- α-cristobalite SiO2(101) surface with 4.9 single silanols/nm², etch step (*O)SiF3 + HBr(g) → *OH + SiBrF3(g) (HBr breaking the last Si-O back bond; once the site has reacted with 2 HF), 1.63 nm² surface cell: rev-vdW-DF2//r²SCAN+rVV10 (remark: r2SCAN+rVV10 missed its lab check on barriers; a higher saddle may lie on the way; the saddle covers only a later part of the step) E_act (adsorbed reactants → TS) 1.30 eV